Computed values

Calculations on trigonal Pt$_3$SSe$_5$ (space group P3m1) with PBE+D3(BJ) yield an electronic DOS in a window of about ±0.2 eV centered on the Fermi energy of 0.218 states/eV per atom.
Calculations on 1T-NbSe2 (space group P-3m1) (-2% biaxial strain in the (0001) plane) with DFT-LDA yield an electronic DOS in a window of about ±0.2 eV centered on the Fermi energy of 0.524 states/eV per atom and an avg. Fermi velocity v$_F$ of 5.475 10⁵ m/s.
Calculations on cubic AlAg$_3$ (space group Pm-3m) with RPBE yield an electronic DOS in a window of about ±0.2 eV centered on the Fermi energy of 0.288 states/eV per atom and an avg. Fermi velocity v$_F$ of 12.12 10⁵ m/s.
With PW91, we obtain for orthorhombic Pt$_2$GeSi (space group Pmc2$_1$) ((001) plane strained biaxially by +2%) an electronic DOS in a window of about ±0.2 eV centered on the Fermi energy of 0.261 states/eV per atom.
Calculations on Cs2CuO2 (space group I4/mmm) with DFT (PBE) yield an electronic DOS in a window of about ±0.2 eV centered on the Fermi energy of 0.723 states/eV per atom, a spin polarisation of the electronic states near the Fermi level of -99.25 % and a maximum atom-resolved spin moment of 0.357 Bohr magnetons.
Calculations on monoclinic TaVSe$_5$ (space group Pm) with DFT (PBEsol) yield an electronic DOS in a window of about ±0.2 eV centered on the Fermi energy of 0.721 states/eV per atom, a spin polarisation of the electronic states near the Fermi level of 38.09 % and a maximum atom-resolved spin moment of 0.941 Bohr magnetons.
Calculations on tetragonal Ni$_5$Zn$_4$Ga (space group P4/m) with r2SCAN meta-GGA yield an electronic DOS in a window of about ±0.2 eV centered on the Fermi energy of 0.488 states/eV per atom.
With r2SCAN meta-GGA, we obtain for trigonal TaW$_2$MoN$_4$ (space group P-3m1) ((0001) plane strained biaxially by -0.8%) an electronic DOS in a window of about ±0.2 eV centered on the Fermi energy of 0.405 states/eV per atom, a total energy per atom referenced to zero strain of 3.182 meV/atom and a mean in-plane stress σ$_∥$ (positive = tensile) of -5.963 GPa.
Calculations on monoclinic Pt$_3$CoGe$_2$Si$_2$ (space group Pm) with DFT (PBEsol) yield an electronic DOS in a window of about ±0.2 eV centered on the Fermi energy of 0.294 states/eV per atom.
With r2SCAN meta-GGA, we obtain for hcp Mg an electronic DOS in a window of about ±0.2 eV centered on the Fermi energy of 0.386 states/eV per atom.
Calculations on HfTiGe2 (space group Amm2) (+4.5% shear strain between [001] and [100]) with WC yield an electronic DOS in a window of about ±0.2 eV centered on the Fermi energy of 0.502 states/eV per atom and an avg. Fermi velocity v$_F$ of 3.725 10⁵ m/s.
Calculations on trigonal TiCoNiSi$_6$ (space group P3m1) with DFT (PBE) (remark: doubtful: the average over energy may be far from the value at the Fermi level itself, and can even change the other way) yield an electronic DOS in a window of about ±0.2 eV centered on the Fermi energy of 0.251 states/eV per atom.